With r2SCAN, we obtain for Ag3Sc3Te8V (space group R-3m) (at 1.5 GPa) a density of states within about 0.4 eV of the Fermi level of 0.330 states/eV per atom, a spin polarisation near the Fermi level of 40.71 % and a largest spin moment on one atom of 1.884 μB.